An added N atom (bonded to 1 O at 1.50 Å, 1 Si at 1.74 Å and 1 In at 2.12 Å; 1.6 Å into the amorphous SiO2 from the interface) at an O vacancy with added N (charge +1; 1.6 Å into the amorphous SiO2 from the interface) in a stack of a-SiO2-coated a-InGaZnO4 (model structure 2) was studied in HSE06 (remark: one small model of the interface), where its IAO atomic charge of nitrogen in the electronic ground state equals -0.67 e.
An N atom (bonded to 3 Ga at 1.83 to 1.84 Å; 2.1 Å from the defect's centre; 4.2 Å into the GaN from the interface at the Ga face (0001) of GaN) at a Ga vacancy (charge -3; 3.4 Å into the GaN from the interface at the Ga face (0001) of GaN) in a stack of Al2O3 on GaN(0001) was studied in HSE06 (remark: one small model of the interface; the glass has partly ordered; includes a wider rearrangement of the stack), where its IAO atomic charge of nitrogen in the electronic ground state equals -0.91 e.
An N atom (bonded to 1 H at 1.01 Å, 1 Al at 1.91 Å and 2 Ga at 1.97 Å; bonded to the added H; 1.3 Å into the Al0.25Ga0.75N from the interface at the N face (000-1) of GaN) at interstitial H (charge +1; 2.3 Å into the Al0.25Ga0.75N from the interface at the N face (000-1) of GaN) in a stack of epitaxial Al0.25Ga0.75N constrained to the in-plane lattice of its GaN(0001) substrate was studied in HSE06 (remark: one small model of the interface; the alloy is an ordered stand-in), where its IAO atomic charge of nitrogen in the electronic ground state equals -0.84 e.
An N atom (bonded to 4 Si at 1.77 to 1.96 Å; 3.4 Å from the defect's centre; 3.6 Å into the amorphous Si3N4 from the interface at the Ga face (0001) of GaN) at an N vacancy (charge +3; 5.3 Å into the amorphous Si3N4 from the interface at the N face (000-1) of GaN) in a stack of Si3N4 on the polar faces of GaN was studied in HSE06 (remark: one small model of the interface; includes a wider rearrangement of the stack), where its IAO atomic charge of nitrogen in the electronic ground state equals -1.02 e.
An added N atom (bonded to 1 In at 2.07 Å and 3 Hf at 2.12 to 2.23 Å; 1.6 Å into the amorphous HfO2 from the interface) at an O vacancy with 2 N in place of 2 O beside it (charge +6; 1.3 Å into the amorphous In2O3 from the interface) in a stack of a-HfO2-coated a-In2O3 was studied in HSE06 (remark: one small model of the interface; includes a wider rearrangement of the stack; an unsure alignment; atoms move off their sites), where its IAO atomic charge of nitrogen in the electronic ground state equals -0.94 e.